Computed values

r2SCAN with HSE06 band edges predicts that indium incorporated on the cadmium sublattice (In<sub>Cd</sub>) in BiCdS<sub>2</sub>Br (C2/m) (2a site (0, 0, 0), most favorable growth conditions for the defect) has a midgap formation energy of -0.27 eV.

DD-RSH-CAM gives S on P's site in In3AsP2 (Cc) (site 4a at 0.38 0.42 0.13) a donor level (+/0) above E<sub>v</sub> of 1.12 eV and a donor level (+/0) below E<sub>c</sub> of 0.00 eV.

r2SCAN gives the (10-11) facet of Mg<sub>4</sub>IrPdSi<sub>2</sub> (P-6m2) (top layer a half-occupied layer of Mg, then Mg, MgSi and Ir) a workfunction of 3.40 eV.

r2SCAN with HSE06 band edges predicts that zirconium incorporated on the lanthanum sublattice (Zr<sub>La</sub>) in LaCuHf<sub>2</sub>N<sub>4</sub> (Cmcm) (atomic chemical potentials pinned by the products of host decomposition) (remark: further charges may be stable) has a midgap formation energy of 1.58 eV.

HSE06 predicts that the tantalum-barium pair (Ta<sub>Hf</sub>–Ba<sub>Hf</sub>) in monoclinic HfO<sub>2</sub> (P2<sub>1</sub>/c) (remark: the host may rearrange around Ba_Hf–Ta_Hf(+2); a lower state of Ba_Hf–Ta_Hf(+2) may be missing; the host may rearrange around Ba_Hf–Ta_Hf(+1)) has a double donor level (2+/+) above E<sub>v</sub> of 0.53 eV and a double donor level (2+/+) below E<sub>c</sub> of 5.16 eV.

r2SCAN gives the (011) facet of La<sub>3</sub>SiN<sub>4</sub>F (Pnma) (top layer F, then La) an energy separation of unfilled surface states below the conduction-band bottom of 0.39 eV and a mean in-plane tensile surface stress of 0.5 N/m.

r2SCAN+rVV10 gives BaSrRhIn (R3m) an overall nucleus-to-nucleus thickness of the 2D sheet of 4.07 Å, a layer strain upon isolation from the bulk of 1.0 %, a center-to-center distance between adjacent layers in the bulk of 8.33 Å and a shortest interlayer contact of 4.86 Å.

r2SCAN with HSE06 band edges predicts that S on F's site in matlockite-type SrClF (P4/nmm) has an emission FWHM at 300 K for electron capture in charge state 0 of 0.59 eV.

HSE06 predicts that silicon incorporated on the gallium sublattice (Si<sub>Ga</sub>) in InGa<sub>3</sub>N<sub>4</sub> (Cm) (Wyckoff position 2a (0.5, 0, 0.5)) has a donor level (+/0) above E<sub>v</sub> of 2.16 eV and a donor level (+/0) below E<sub>c</sub> of 0.02 eV.

DD-RSH-CAM gives tantalum incorporated on the indium sublattice (Ta<sub>In</sub>) in InP a double donor level (2+/+) above E<sub>v</sub> of 0.58 eV, a double donor level (2+/+) below E<sub>c</sub> of 0.87 eV, a donor level (+/0) above E<sub>v</sub> of 0.96 eV and a donor level (+/0) below E<sub>c</sub> of 0.50 eV.

r2SCAN predicts that a neutral gallium vacancy (V<sub>Ga</sub>) in ZrPtGa (P-62m) (in the gallium-rich limit) (remark: Another defect let the crystal relax to a form that is 8 meV per atom lower, so the crystal may be unstable, though in a metal so small a gain may come from the sampling of k-points) has a formation energy of 2.53 eV.

r2SCAN predicts that the (100) facet of podlesnoite (BaCa<sub>2</sub>(CO<sub>3</sub>)<sub>2</sub>F<sub>2</sub>) (top layer CaO, then 2 O, from the bulk band edges) has a conduction band minimum below the vacuum level of 0.09 eV.

r2SCAN+rVV10 with HSE06 band edges gives chlorine incorporated on the sulfur sublattice (Cl<sub>S</sub>) in delta-GeS<sub>2</sub> (Wyckoff position 16d at (0, 0.25, 0.01)) a number of unpaired spins in charge state +1 of 0.00, a number of unpaired spins in charge state 0 of 1 and a number of unpaired spins in charge state -1 of 0.00.

r2SCAN with HSE06 band edges predicts that an indium vacancy (V<sub>In</sub>) in ZrAuIn (F-43m) has a double donor level (2+/+) above E<sub>v</sub> of 0.21 eV, a double donor level (2+/+) below E<sub>c</sub> of 0.47 eV, a donor level (+/0) above E<sub>v</sub> of 0.39 eV, a donor level (+/0) below E<sub>c</sub> of 0.29 eV, an acceptor level (0/-) above E<sub>v</sub> of 0.52 eV and an acceptor level (0/-) below E<sub>c</sub> of 0.16 eV.

r2SCAN with HSE06 band edges gives C on O's site in α-Sr3(PO4)2 (R-3m) (site 6c at 0 0 0.33) (remark: further charges may be stable) an acceptor level (0/-) above E<sub>v</sub> of 4.18 eV, an acceptor level (0/-) below E<sub>c</sub> of 3.26 eV, a double acceptor level (-/2-) above E<sub>v</sub> of 4.77 eV and a double acceptor level (-/2-) below E<sub>c</sub> of 2.67 eV.

r2SCAN gives the (001) facet of NiPd<sub>2</sub>Zn<sub>3</sub> (P4/mmm) (top layer a half-occupied layer of Zn, then Pd, Zn and Ni) a workfunction of 4.08 eV.

r2SCAN+rVV10 with HSE06 band edges predicts that interstitial hydrogen (H<sub>i</sub>) in Zn<sub>4</sub>(P<sub>2</sub>S<sub>6</sub>)<sub>3</sub> (C2/m) (Δμ at the growth limit of lowest defect ΔH<sub>f</sub>) has a midgap formation energy of 1.33 eV.

r2SCAN predicts that a neutral nitrogen vacancy (V<sub>N</sub>) in Sr<sub>3</sub>MnN<sub>3</sub> (P6<sub>3</sub>/m) (in the nitrogen-rich limit) has a formation energy of 2.69 eV.

r2SCAN predicts that Sc<sub>2</sub>W<sub>3</sub>O<sub>12</sub> (Pbcn) has a calculated band-gap energy of 4.61 eV.

r2SCAN predicts that the tin-gallium pair (Sn<sub>Si</sub>–Ga<sub>Si</sub>) in quartz (SiO<sub>2</sub>) (P3<sub>2</sub>21) has a pair binding energy ((Ga<sub>Si</sub>–Sn<sub>Si</sub>) (q = 0) from Ga<sub>Si</sub> (q = 0) + Sn<sub>Si</sub> (q = 0), positive = bound) of 0.07 eV and a pair binding energy ((Ga<sub>Si</sub>–Sn<sub>Si</sub>) (q = -1) from Ga<sub>Si</sub> (q = -1) + Sn<sub>Si</sub> (q = 0), positive = bound) of -0.02 eV.

r2SCAN with HSE06 band edges predicts that As vacancy in NbO(AsO4) (P4/n) (remark: further charges may be stable) has a double acceptor level (-/2-) above E<sub>v</sub> of 2.84 eV, a double acceptor level (-/2-) below E<sub>c</sub> of 1.99 eV, a triple acceptor level (2-/3-) above E<sub>v</sub> of 2.85 eV, a triple acceptor level (2-/3-) below E<sub>c</sub> of 1.98 eV, a transition level (3-/5-) above E<sub>v</sub> of 3.11 eV and a transition level (3-/5-) below E<sub>c</sub> of 1.73 eV.

r2SCAN with HSE06 band edges gives lanthanum incorporated on the strontium sublattice (La<sub>Sr</sub>) in SrBiO<sub>2</sub>Br (Cmcm) (remark: further charges may be stable) a photoluminescence linewidth at 300 K for recombination of a valence-band hole with the defect in charge state 0 of 0.66 eV.

HSE06 predicts that the (011) surface of Sr3Si4P6 (P21/m) (ending in Sr over Sr and SiP2, from the bulk band edges) has an E<sub>vac</sub> − E<sub>VBM</sub> of 4.15 eV.

r2SCAN with HSE06 band edges gives Mg on In's site in CuMg2InS4 (I-42m) (remark: further charges may be stable) a number of unpaired spins in charge state 0 of 1 and a number of unpaired spins in charge state -1 of 0.00.